According to r2SCAN+D3(BJ), MgSc2GeO6 (P21/c) (remark: doubtful: it includes the strain energy of another functional's geometry) has a formation enthalpy of -3.1 eV per atom.